First-principles data

## zinc blende InP (F4̄3m), (P_In + Mg_In) complex, charge 0, spin 1/2, about C1 symmetry, nucleus: P with 3 In at 2.56 to 2.57 Å and 1 P at 2.64 Å, with the most spin
HSE results
remark: the isotropic part lacks core polarization
smallest-magnitude principal value of the ³¹P hyperfine tensor: 680 MHz
³¹P principal hyperfine coupling constant (intermediate in magnitude): 681 MHz
largest-magnitude principal value of the ³¹P hyperfine tensor: 1012 MHz

## m-ZrO₂, Pb_Zr defect, charge +1, spin 1/2, about C1 symmetry, nucleus: O with 2 Zr at 2.08 to 2.13 Å, 1 O at 2.31 Å and 1 Pb at 2.49 Å, with the most spin
PBEsol on HSE06 geometries results
¹⁷O isotropic hyperfine coupling constant: -29.1 MHz
anisotropic ¹⁷O hyperfine coupling constant b (A∥ = a + 2b): -64.4 MHz
nuclear quadrupole coupling constant of ¹⁷O: -7.75 MHz
spin density integrated over the atom's Voronoi cell: 0.427 electrons

## pristine (111) facet of Al, ordered monolayer of the thiol C18H38S (R-SH → RS* + ½ H2, R = octadecyl), areal density 4.15 nm⁻², 2-molecule supercell
optB88-vdW on rev-vdW-DF2 geometries results
remark: not checked against measurements; a thicker slab binds a little more weakly
SAM formation energy per molecule vs the unfunctionalized surface and gas-phase precursor (negative if exothermic): -3.25 eV

## polar o-Hf₀.₅Zr₀.₅O₂ with 12.5% of the cations replaced by Eu and 3.12% of the O sites left vacant as compensation, zero external stress, single Hf₁₄Zr₁₄Eu₄O₆₂ SQS cell, concerted ferroelectric switching by O migration across the cation layers via Pbcm
GGA-PBEsol results
remark: not checked against measurements
ferroelectric switching barrier: 160.6 meV per formula unit
energy difference between the reversed and initial states at fixed dopant positions: 25.1 meV per formula unit
spontaneous polarisation along c, taken as half the switched charge: 69.7 μC/cm2

## lone niobium atom on a free-standing one-layer 1H-WS₂ membrane with a top-side S vacancy dimer
HSE06+rVV10 on r2SCAN+rVV10 geometries results
remark: not checked against measurements; from below, a trap on the path costs more to leave
through-sheet diffusion barrier from above, starting at the landing site: 4.25 eV
out-of-plane diffusion barrier across the sheet from the bottom side, from the landing site: 0.99 eV

## amorphous oxide of In and Ga in the atomic ratio 1:2, In atom (neighbours O at 2.08, 2.12, 2.12, 2.17 and 2.33 Å; nearest metal In at 3.18 Å; 2.23 Å from the defect) at an O vacancy with one H 3.7 Å away (charge 0; as H on metal; the missing O was bonded to 3 Ga; the metals nearest to the vacant site are Ga at 1.7 Å, In at 2.2 Å, In at 2.3 Å, In at 3.0 Å and Ga at 3.4 Å)
LAK on r2SCAN geometries results
remark: a learned potential made the glass; this form is never the stable one in HSE06
s contribution to the local spin moment in the PAW sphere: 0.010 electrons
p-projected spin density integrated over the atomic PAW sphere: 0.011 electrons
on-site d spin population (PAW sphere): 0.009 electrons

## amorphous Ga-Zn oxide (Ga:Zn = 1:1), O atom (bonded to 1 Ga and 2 Zn; 2.56 Å from the defect) at an O vacancy (charge +2; the missing O was bonded to 2 Ga and 1 Zn; nearest metals Zn at 1.5 Å, Ga at 2.1 Å, Ga at 2.9 Å, Zn at 3.1 Å and Ga at 3.3 Å)
r²SCAN results
remark: such values missed their lab check; a learned potential made the glass; includes a lasting rearrangement of the glass
oxygen-17 quadrupolar coupling C_Q: 3.70 MHz
EFG asymmetry parameter η: 0.45

## reaction NiCp(NO)* → Ni(NO)* + (Cp)* on Ni/Si-terminated NiSi(111) precovered with 2.6 Si per nm², 1.16 nm² surface supercell
harmonic transition-state theory on optB88-vdW//rev-vdW-DF2 results
remark: the same calculation in rev-vdW-DF2 missed its lab check on clean surfaces' barriers; an adsorbed state may be short-lived; the path may rise further; only an estimate, as no saddle converged; may be too fast, as any rise to the separated fragments isn't counted
log10 of the forward rate constant in s⁻¹ at 200 °C: 3.6
log10 of the forward rate constant in s⁻¹ at 300 °C: 5.3
log10 of the forward rate constant in s⁻¹ at 400 °C: 6.5

## amorphous In-Ga-Zn-O (In:Ga:Zn = 1:2:1), O atom (bonded to 2 Ga and 1 Zn; to 2 Ga and 2 Zn without the defect; 3.46 Å from the defect) at an O vacancy with one H 3.3 Å away (charge -1; as H on metal; the missing O was bonded to 2 Ga and 1 Zn; the metals nearest to the vacant site are In at 1.5 Å, Ga at 1.8 Å, Zn at 2.1 Å, In at 3.2 Å and Ga at 3.3 Å)
LAK on r2SCAN geometries results
remark: such values missed their lab check; a learned potential made the glass; metals trap two of the electrons, and in HSE06 such forms are almost never as stable as charge +1
oxygen-17 quadrupolar coupling C_Q: 4.05 MHz

## cubic ZnS (F-43m) with Cl on 3.12% of the S sites (8.0×10²⁰ cm⁻³), periodic array of neutral dopants, at the undoped r2SCAN lattice, no spin-orbit coupling
TASK on r2SCAN geometries results
remark: not checked against measurements
band velocity at EF normalised to the undoped value after correction for band folding by the dopant array: 0.97
unfolded spectral weight at the Fermi level: 90 %
Cl contribution to the band at the Fermi level: 3.5 %
percentage contribution of the replaced atom to the undoped band at the Fermi level: 1.7 %

## prereaction complex for the ligand exchange Ti(CH₃)Cl₃(g) + AlH(CH₃)₂(g) → TiHCl₃(g) + Al(CH₃)₃(g), S = 0
PW6B95-D3(BJ)//ωB97X-D3(BJ) results
remark: not checked against measurements
enthalpy change from the free reactants at 298 K: -92.3 kJ mol⁻¹

## Al3Ir (P63/mmc), free-standing 1.2 nm thick (10-10) film, 10 atomic layers, both faces Al-terminated, 300 K, current along [1-210]
PBEsol + non-self-consistent spin-orbit coupling on rescaled r2SCAN geometries results
remark: not checked against measurements; partly reconstructed from the ideal cut
width-normalised Sharvin conductance GSh/W: 4.89 G₀/nm
ballistic conductance per unit area: 0.315 ×10¹⁵ S/m²
ballistic conductance per area normalized to the bulk value: 1.18
σ/σ_bulk (same constant τ): 0.926

## gallium arsenide (GaAs) (F4̄3m), ordered alloy with Al substituting for 1 of 8 Ga atoms, neutral Ga₇AlAs₈ supercell, space group F4̄3m, (111)[112̄] shear, all other stress components relaxed
HSE06 on r2SCAN geometries results
remark: not checked against measurements; another distortion may set in much earlier; earlier instabilities weren't tested
ideal shear strength (estimated at the r2SCAN peak strain): 6.20 GPa

## amorphous In-Ga-Zn-O (In:Ga:Zn = 3:1:1), O atom (bonded to 2 In and 1 Ga; 2.66 Å from the defect) at interstitial H (charge -1; as H on metal; nearest metals In at 1.7 Å, Ga at 2.4 Å, Ga at 2.9 Å, In at 2.9 Å and In at 3.2 Å)
LAK on r2SCAN geometries results
remark: such values missed their lab check; a learned potential made the glass; usually not the lowest form at this charge
oxygen-17 quadrupolar coupling C_Q: 5.10 MHz

## Q³ α-cristobalite SiO₂(101) surface (4.9 SiOH nm⁻²), band of the antisymmetric Hf-N stretch of N bonded to two C and Hf (mixed with the rock of CH3 bonded to N; symmetric N-C stretch of CH3 bonded to N; one mode per cell) at the reacting site after the step Mg-O-H* + Hf(NMe2)4 → Mg-O-Hf(NMe2)3* + HNMe2 (earlier: MgCp2 binds at O-H and loses Cp as CpH, then H2O replaces the grafted group's Cp with OH, releasing CpH), 1.6 nm² supercell
GGA-PBEsol results
remark: not checked against measurements; the product may have lower forms
absolute IR intensity A per cell (E-field perpendicular to the surface): 1.0 km/mol

## Zr segregant at the N-terminated Rh(111)/TiN(111) coincidence interface, one solute atom per 1.00 nm², with TiN strained -0.4% and -0.4% to fit a 16:13 surface-cell match at 13.9° rotation
RPBE results
remark: the same calculation in r2SCAN missed its lab check; an idealized interface, with no sites tried inside the TiN
Rice-Wang embrittlement energy per solute atom, signed negative for embrittlers and positive for cohesion enhancers, solute ending up on the TiN fracture surface: 0.10 eV

## amorphous oxide of In and Ga in the atomic ratio 2:1, O atom (neighbours In at 2.07 Å (which has 5 O), In at 2.11 Å (7 O), In at 2.27 Å (7 O), In at 2.42 Å (6 O)), non-defective cell, melt-quench realization 5, spectrum broadened by 1 eV, photon energies calibrated using the experimental ZnO peak
r2SCAN with half a core hole results
remark: such values missed their lab check; a learned potential made the glass
rising-edge energy at 0.25 Mb in the O K-edge absorption spectrum: 531.07 eV
centroid energy of the O K-edge absorption spectrum between 528 and 548 eV: 538.71 eV
O K-edge XANES peak energy (peak 1 of 3): 533.0 eV
hν at the 2nd of 3 O K-edge absorption maxima: 539.2 eV
O K-edge XANES peak position (peak 3 of 3): 544.3 eV

## amorphous oxide of Ga and Zn in the atomic ratio 5:1, O atom (bonded to 3 Ga; 3.93 Å from the defect) at an O vacancy (charge 0; the missing O was bonded to 3 Ga; nearest metals Ga at 1.5 Å, Ga at 1.6 Å, Ga at 2.1 Å, Ga at 3.6 Å and Ga at 3.7 Å)
r²SCAN results
remark: such values missed their lab check; a learned potential made the glass; the sign means little, as η is near 1
oxygen-17 quadrupolar coupling C_Q: -4.30 MHz
EFG asymmetry parameter η: 0.96

## reaction of Si(NH₂)₂(OH)-NH₂ (Si3N4 cluster model) with two HF in water to break the Si–N bond, microsolvated by 3 additional H2O, c(preassociated etchant) = 1 mol/L, associative path
ωB97M-V/SMD//B3LYP-D4 results
remark: this method missed its lab check
E_elec(RC) rel. to isolated reactants: -76.4 kJ mol⁻¹
ΔE_elec of TS1 (Si-F formation) vs. separated reactants: -64.6 kJ mol⁻¹
Eel(INT1, adduct) − Eel(separated reactants): -128.7 kJ mol⁻¹
electronic energy of the second transition state (hydrogen transfer) with respect to the isolated reactants: -124.7 kJ mol⁻¹
INT2 (adduct) electronic energy relative to infinitely separated reactants: -173.8 kJ mol⁻¹
TS3 electronic energy (Si-N bond breaks, vs. free reactants): -114.8 kJ mol⁻¹

## amorphous Ga₂O₃ (a-Ga₂O₃), Ga atom (with a share of the trapped electrons; neighbours O at 1.91, 1.91 and 1.92 Å; nearest metal Ga at 2.53 Å; 1.49 Å from the defect) at an O vacancy with one H 3.0 Å away (charge -1; as H on metal; the missing O was bonded to 3 Ga; the metals nearest to the vacant site are Ga at 1.5 Å, Ga at 1.8 Å, Ga at 2.3 Å, Ga at 3.2 Å and Ga at 3.5 Å)
r²SCAN results
remark: a learned potential made the glass; metals trap two of the electrons
s-electron gain inside the atomic sphere vs. the same atom with no defect: 0.12

## Al(acac)(CH₃)₂* on Al-terminated Ni₂Al₃(101̄1), acac: acetylacetonate
rev-vdW-DF2 results
remark: this method missed its lab check on binding energies
harmonic-oscillator adsorption free energy at 10 Pa, 200 °C: -1.14 eV
harmonic-oscillator adsorption free energy at 10 Pa, 300 °C: -0.80 eV
harmonic-oscillator adsorption free energy at 10 Pa, 400 °C: -0.47 eV

## elementary step SiBrI₂* → SiI₂* + Br* on the Si-terminated ZrSi₂(021) surface, axes c < a < b
rev-vdW-DF2 results
remark: this method missed its lab check
activation energy from the adsorbed reactant: 0.43 eV

## pristine (110) facet of Ta, ordered monolayer of the alcohol C10H5F17O (R-OH → RO* + ½ H2, R = 1H,1H,2H,2H-perfluorodecyl), areal density 3.26 nm⁻², 1-molecule supercell
r2SCAN+rVV10 on rev-vdW-DF2 geometries results
remark: this kind of calculation missed its lab check; such changes were mostly too negative
work-function modification Δϕ due to the coating: -0.13 eV

## TiSi (Pnma), Pt on Ti's site, rich limits set by the pure elements or spontaneous vacancies, ignoring other compounds
optB86b-vdW on r2SCAN geometries results
remark: not checked against measurements
Pt impurity formation energy in the Ti-rich limit, referenced to bulk Pt: 1.90 eV
Pt impurity formation energy in the Si-rich limit, referenced to bulk Pt: 0.35 eV

## amorphous In-Ga-Zn-O (In:Ga:Zn = 4:1:1), In atom (bonded to 5 O; 3.63 Å from the defect) at an O vacancy holding one H (charge +1; as H on metal; the missing O was bonded to 4 In; nearest metals In at 2.1 Å, In at 2.3 Å, In at 2.5 Å, In at 2.6 Å and Ga at 3.3 Å)
r²SCAN results
remark: not checked against measurements; a learned potential made the glass; without the cell's charged background, about 0.2 eV higher per unit of positive charge; with the core hole its sign may differ
initial-state indium 1s core-electron binding energy minus its mean value in the film without defects: -0.23 eV
In 1s binding energy shift without final-state effects, relative to the same atom in the absence of the defect: 0.20 eV

## a parallel bilayer of CdI2-type ZnBr2 on HfSe2 sliding from AbC AbC to AbC BcA stacking, sites lettered from the bottom, anions in capitals, strained to a common lattice
LDA results
remark: not checked against measurements
maximum lateral shear stress between the layers, starting from AbC AbC stacking: 362 MPa

## amorphous InGaZnO₄ surface with 6.9 OH groups per nm², band of the antisymmetric C-H stretch of CH3 bonded to Ga (2 modes per cell) at the reacting site after the step O-GaMe2* + H2O → O-GaMe(OH)* + CH4 (earlier: GaMe3 binds at O-H and loses Me as CH4), 1.2 nm² supercell
r2SCAN+rVV10 results
remark: one small patch, and a learned potential made the glass; the product may have lower forms
mean bond length ⟨r⟩ of the stretching bonds: 1.091 angstrom
Cartesian IFC between the bonded atoms in the bond direction: 30.8 eV/Å²

## ordered Hf₀.₅Zr₀.₅O₂ (Pc), (Ti_Hf + Ga_Hf) complex, polar orthorhombic phase, Hf and Zr in alternate (001) planes, charge 0, spin 1/2, about C1 symmetry, nucleus: Ga with 4 O at 1.90 to 1.97 Å, part of the defect, 2.81 Å from the atom with the most spin
HSE results
remark: a lower, rearranged state exists; the isotropic part lacks core polarization
gallium-69 contact hyperfine constant: -9.76 MHz
⁶⁹Ga anisotropic hyperfine parameter b (A∥ = a + 2b): 0.39 MHz

## surface decomposition of CH₃NCH* to CH₃NC* + H* on the Si termination of Mo₅Si₃(110)
optB88-vdW//rev-vdW-DF2 results
remark: the same calculation in rev-vdW-DF2 missed its lab check; the barrier may be too low, as DFT didn't follow the whole path; a much lower path may exist
activation energy from the adsorbed reactant: 1.20 eV

## wurtzite AlN (P63mc), S on N's site next to Si on Al's site, in its lowest form at each charge
r²SCAN results
remark: not checked against measurements
lowest eigenvalue of the elastic dipole tensor in charge state +1, with the Fermi level at the VBM (positive for lattice expansion): 9.2 eV
middle principal elastic dipole moment at charge +1, Fermi level at VBM (sign convention: positive expands the crystal): 11.2 eV
largest principal value of the elastic dipole tensor in charge state +1 with the Fermi level at the VBM (positive for lattice expansion): 22.2 eV

## F/H-terminated GaN(101̄0) (F on every top Ga, H on every top N) in which 2.0 N nm⁻² have each been exchanged for 3 F, surface unit cell of 0.99 nm²
r2SCAN+rVV10 results
remark: a rebuilt layer, which a real surface needn't reach
vacuum-level shift ΔE_vac from the unmodified surface, with the slab-interior potential as reference: 0.82 eV

## Hf at the coincidence interface of Ru(0001) with O-terminated α-quartz SiO2(0001), substituting on the most compressed Ru site, one solute atom per 0.82 nm², matched at 13:4 surface cells, rotated by 13.9°, SiO2 strained by -0.9% and -0.9%
r²SCAN results
remark: not checked against measurements; an idealized interface, with no sites tried inside the SiO2
segregation energy ΔE_seg from a bulk Ru substitutional site (negative if bound): -2.95 eV